| compound | space group | case | theory | remark | volume change [%] |
|---|---|---|---|---|---|
| SrFe2ZrO6 | P4/mmm | under 9 GPa | DFT (LDA) | - | -3.680 |
| HgZnS2 | P6_3mc | under 3 GPa | DFT (r2SCAN) | - | -4.128 |
| ZrSiO4 | R-3m | under 6 GPa | DFT (PBE) | - | -5.768 |
| TaNbCN | P3m1 | under 5 GPa | DFT (PBEsol) | - | -1.430 |
| Bi2O2Se | I4/mmm | under 4.5 GPa | DFT (PBE) | - | -5.113 |
| MnVAsSb | P3m1 | under 4 GPa | DFT (PBEsol) | - | -3.700 |
| hexagonal close-packed Sn | - | under 1.5 GPa | DFT (PBE) | - | -3.352 |
| MgInAlO4 | R3m | under 6 GPa | DFT (PBEsol) | - | -3.291 |
| wurtzite BeS | - | under 10 GPa | DFT (PBE) | - | -8.636 |
| PbSnAs2 | R3m | under 2 GPa | PBE+D3(BJ) | - | -7.488 |
| WAsI | P-6m2 | under 1 GPa | PBE+D3(BJ) | - | -1.216 |
| CsBiF4 | R-3m | under 3 GPa | DFT (r2SCAN) | - | -5.138 |
| SnGe4Te5 | I4/mmm | under 2 GPa | DFT (PBE) | - | -3.883 |
| MoReSe4 | P-6m2 | under 6 GPa | r2SCAN+D3(BJ) | - | -9.823 |
| VNb2GeSi5 | I4mm | under 6 GPa | DFT (PBE) | - | -3.383 |
| SnReSe4 | P3m1 | under 1 GPa | rev-vdW-DF2 | - | -2.684 |
| NaLaHf2O6 | P4/mmm | at 9 GPa | DFT (PBE) | - | -4.720 |
| K2NiF4-type Sr2MoO4 | - | under 4 GPa | DFT (PBEsol) | - | -2.506 |
| LaYTi2O6 | P4/mmm | under 9 GPa | DFT (PBEsol) | - | -3.983 |
| MnTe | P6_3/mmc | under 16 GPa | DFT (LDA) | doubtful | -12.20 |
| AuInSeTe | P3m1 | at 4 GPa | DFT (PBE) | - | -7.935 |
| Ge2As2Te5 | P-3m1 | under 1 GPa | rev-vdW-DF2 | - | -2.162 |
| TiWN2 | R-3m | at 6 GPa | DFT (PBEsol) | - | -1.648 |
| Na2SnPbI6 | P4/mmm | under 1.5 GPa | DFT (PBEsol) | - | -6.939 |
| In2GaAlO6 | P-6m2 | under 3 GPa | DFT (PBE) | - | -1.629 |
| InB2N2Sb | P3m1 | under 1.5 GPa | r2SCAN+D3(BJ) | - | -1.191 |
| SnGe5 | P3m1 | under 3 GPa | DFT (PBE) | - | -4.838 |
| ThBi2 | P4/nmm | under 1 GPa | DFT (r2SCAN) | - | -1.444 |
| BaCaHf2O6 | I-42m | under 3 GPa | DFT (PBEsol) | - | -1.811 |
| EuGe2-type BaSi2 | - | under 1 GPa | DFT (PBEsol) | - | -1.752 |
| MgCdTe2 | P3m1 | under 2 GPa | DFT (PBEsol) | - | -4.548 |
| TaC | P3m1 | under 8 GPa | DFT (PBEsol) | - | -3.165 |